Calculated properties

1. Pmmn RuB2(001) on P42/mnm GeO2(110): r2SCAN+rVV10 shortest distance across the interface 2.02 Å, interface dipole potential -2.54 eV
2. MgI2(0001) (P-3m1)/GaAs(110) (F-43m) heterojunction, coincidence cell 3: r2SCAN+rVV10 with HSE06 band edges valence-band edge of MgI2 above that of GaAs -1.60 eV, conduction-band edge of MgI2 above that of GaAs 1.23 eV
3. 4H-SiC with an amorphous CaTiO3 overlayer: r2SCAN with hybrid band edges (remark: a learned potential made the glass; this method failed a lab check: barrier for electrons) conduction-edge offset (CaTiO3 minus 4H-SiC) -0.141 eV
4. Cr(110) contact to 1L ZrSe2: r2SCAN+rVV10 (remark: the sheet didn't stay whole) ideal work of separation (unrelaxed) 2.50 J/m², interlayer distance 2.12 Å, work function Φ of the contact 4.96 eV, ΔE_vac on adding the sheet -0.0683 eV
5. Nb2CS2 contact to 1L MoSSe (Se side down): r2SCAN+rVV10 ideal work of separation (unrelaxed) 0.375 J/m², interlayer distance 3.20 Å, work function Φ of the contact 5.78 eV, ΔE_vac on adding the sheet 0.316 eV
6. P63/mmc Ru(0001) on P63mc GaN(10-10): r2SCAN+rVV10 (remark: this method failed a lab check: work of separation) work of separation W_sep 2.60 J/m²
7. Bi2Re3O12 [Aea2]: r2SCAN magnetic moment per atom 0.00 μB/atom
8. P63/mmc Ti2AlC(0001) on Pnma Co2Si(001): r2SCAN+rVV10 work of separation W_sep 4.58 J/m², shortest distance across the interface 2.19 Å, work function of Ti2AlC minus that of Co2Si -0.260 eV